Computed values

compound	symmetry	functional	result
NiCu2Au5	P4/mmm	r²SCAN	average volume per atom 15.2 Å³/atom
La2WO6	P2_1/c	a learned potential, on slabs that it relaxed and DFT didn't	⟨γ⟩_Wulff (MLIP-relaxed slabs, not DFT-relaxed) 1.03 J/m^2; Wulff area fraction of the main facet family from slabs relaxed with a machine-learning potential but not with DFT 26 %; flatness of the Wulff polyhedron based on surface slabs relaxed only with a machine-learned force field 1.16; elongation of the equilibrium crystal shape from slabs relaxed with a machine-learned potential rather than DFT 1.11; Wulff shape sphericity (MLIP-relaxed slabs, no DFT relaxation) 0.93